compound  symmetry  system  method  remark  calculated band gap [eV]  experiment
zinc-blende GaP  F-43m  -  PBEsol  -  1.46  band gap 2.24 eV (p-type)
monoclinic SnGeSi2O8  Pm  at 2.5 GPa  PBE  -  2.15  -
tetragonal Ti2CaSrO6  I-42m  (001) in-plane biaxial strain of +1.6%  LDA  -  2.04  -
ZrO2  P42/nmc  -  r²SCAN0  -  6.89  band gap 5.8 eV (tetragonal)
monoclinic Ti4Si3Ge  P2/m  uniaxial [100] strain of -0.75%  LDA  -  0.00  -
monoclinic SnSi2O6  C2  (001) biaxial strain, ε∥ = -2.25%, ε⊥ = 0  HSE06@PBE  -  5.24  -
orthorhombic Ni4PtCoFe2  Pmm2  uniaxial [010] strain of +3%  PBEsol  -  0.00  -
CuInAsCl  R3m  -  HSE06  -  1.15  -
hexagonal GaInAl2O6  P-6m2  in the unit cell of Sc2InGaO6  rSCAN  -  1.71  -
h-FeYO3  P63/mmc  (0001) in-plane biaxial strain of +4.5%  HSE06  not the ground state  2.01  FeYO3 (Pnma): band gap 2.6 eV (n-type electrode)
MoTaS2Se2  -  2D slab, in-plane strain: +0.5%, biaxial  PBE  -  0.00  -
monoclinic Cd6SSe2Te3  Cm  (001) in-plane biaxial strain of -2.25%  PBEsol  doubtful: the gap is so narrow that the bands may be crossed or inverted  0.13  -
monoclinic SnGe3Se3Te  Pm  -  B3LYP  -  1.20  -
WSe2  -  2D slab  HSEsol  -  1.98  -
VSn4S9Se  P3m1  -2.4% biaxial strain in the (0001) plane  PBEsol  -  0.00  -
ZrC  P63/mmc  -  PBE  -  0.00  -
orthorhombic Al6Zn3Nb4Si3  Pmm2  (010) in-plane biaxial strain of +2%  PBEsol  -  0.00  -
cubic TaFeLaKO6  F-43m  -  PBE  -  0.00  -
tetragonal Te  P4/mmm  -  PBE  -  0.00  Te (helical chains): band gap 0.33 eV
cubic ZrNF  F-43m  uniaxial ε_[001] = +1%, ε⊥ = 0  GW (G₀W₀@PBE)  -  4.33  -
Mo3S5Te  -  sheet, +2% biaxial strain in its plane  vdW-DF2  -  0.77  -
monoclinic Ni3PtGeSi3  Pm  uniaxial ε_[100] = +2%, ε⊥ = 0  r2SCAN  -  0.00  -
tetragonal Hf2N2O  I4/mmm  -  PBEsol  -  1.81  -
tetragonal InYN2  P4/nmm  -  PBE  -  0.74  -